First-principles data

crystal; space group; case; theory; remark; result
W2VSi6(110) slab; I4/mmm, No. 139; film 9.0 angstroms in thickness; r²SCAN+SOC; -; DOS near EF (about ±0.2 eV) 0.568 states/eV per atom
Ni5Pt4Ir; P4/mmm, No. 123; -; r2SCAN meta-GGA; -; "DOS near EF (about ±0.2 eV) 1.100 states/eV per atom; spin polarisation of the electronic states near the Fermi level -43.75 %; largest atomic spin magnetic moment 0.968 Bohr magnetons"
PtIr8(100) slab; I4/mmm, No. 139; film 16.3 angstroms in thickness; r2SCAN meta-GGA; -; DOS near EF (about ±0.2 eV) 1.149 states/eV per atom
Nb5Mo4; I4/mmm; (100) surface, 14.4 Å film; HSE06 hybrid DFT; -; DOS near EF (about ±0.2 eV) 0.668 states/eV per atom
Ti3HfSi4(010) slab; Pmc21, No. 26; film 10.1 angstroms in thickness; HSE06 hybrid DFT; -; DOS near EF (about ±0.2 eV) 0.439 states/eV per atom
AISe; R3m, No. 160; -; vdW-DF-C09; -; "DOS near EF (about ±0.2 eV) 0.190 states/eV per atom; average Fermi velocity 2.684 10⁵ m/s"
Ag2RhSr4; -; slab model of the (110) surface, with a thickness of about 13 Å, orientation given in the ordered crystal's own axes; DFT (PBEsol); -; DOS near EF (about ±0.2 eV) 0.677 states/eV per atom
InAg5Sr(100) slab; I-4m2, No. 119; film 3.6 angstroms in thickness; r2SCAN meta-GGA; doubtful; DOS near EF (about ±0.2 eV) 0.442 states/eV per atom
Pd3Mo2; -; slab model of the (001) surface, t_film ≈ 10 Å, surface ∥ parent {100}_cubic, outermost Pd → Pt; DFT (PBEsol); -; DOS near EF (about ±0.2 eV) 1.030 states/eV per atom
Ge5Si4C; R3m, No. 160; -; DFT (PBEsol); -; "DOS near EF (about ±0.2 eV) 0.093 states/eV per atom; Voigt–Reuss–Hill shear modulus 52.66 GPa; aggregate Young's modulus Y (VRH) 131.5 GPa; single-crystal elastic constant C11 150.6 GPa; single-crystal elastic constant C12 57.94 GPa; single-crystal elastic constant C13 41.86 GPa"
TiZr4C5; I4/mmm, No. 139; -; DFT-LDA; -; DOS near EF (about ±0.2 eV) 0.150 states/eV per atom
Pt2TaMg; P4/mmm, No. 123; -; rev-vdW-DF2; -; "DOS near EF (about ±0.2 eV) 0.366 states/eV per atom; average Fermi velocity 6.443 10⁵ m/s"
In2Pd(100) slab; I4/mcm, No. 140; film 6.5 angstroms in thickness; BLYP; doubtful; DOS near EF (about ±0.2 eV) 0.465 states/eV per atom
NiV(100) slab; P4/nmm, No. 129; film 8.8 angstroms in thickness; WC; -; DOS near EF (about ±0.2 eV) 1.289 states/eV per atom
BiAu4Pd4(100) slab; I4/mmm, No. 139; film 8.7 angstroms in thickness; HSE06 hybrid DFT; -; DOS near EF (about ±0.2 eV) 0.367 states/eV per atom
NiTiMg(100) slab; P4/nmm, No. 129; film 4.5 angstroms in thickness; r2SCAN meta-GGA; -; DOS near EF (about ±0.2 eV) 1.135 states/eV per atom
NbPtGe; Pnma; (010) surface, 7.9 Å film; r2SCAN meta-GGA; -; DOS near EF (about ±0.2 eV) 0.769 states/eV per atom
Al4Co2Rh(10-11) slab; R-3m, No. 166; film 10.4 angstroms in thickness; vdW-DF; -; "DOS near EF (about ±0.2 eV) 0.558 states/eV per atom; spin polarisation of the electronic states near the Fermi level -6.30 %; largest atomic spin magnetic moment 0.984 Bohr magnetons"
Zr2YCa3N6; -; slab model of the (010) surface, ~10 Å thick ({11-20} of the parent hexagonal lattice), outermost Ca replaced by Sr; GAM; -; DOS near EF (about ±0.2 eV) 0.586 states/eV per atom
Ni3Cu2Ga; Cmmm; (100) surface, 3.7 Å film; r2SCAN meta-GGA; -; DOS near EF (about ±0.2 eV) 0.794 states/eV per atom
CoIrHfSc(110) slab; F-43m, No. 216; film 6.7 angstroms in thickness; HSE06 hybrid DFT; -; "DOS near EF (about ±0.2 eV) 0.505 states/eV per atom; spin polarisation of the electronic states near the Fermi level -8.43 %; largest atomic spin magnetic moment 1.757 Bohr magnetons"
PdHfSi2(010) slab; Pmc21, No. 26; film 20.9 angstroms in thickness; DFT-LDA; -; DOS near EF (about ±0.2 eV) 0.581 states/eV per atom
Pt4YGe(001) slab; Pmma, No. 51; film 6.8 angstroms in thickness; DFT (PBEsol); doubtful; DOS near EF (about ±0.2 eV) 0.472 states/eV per atom
GaCuPd; -; slab model of the (100) surface, roughly 8 angstroms thick; vdW-DF3-opt2; -; DOS near EF (about ±0.2 eV) 0.503 states/eV per atom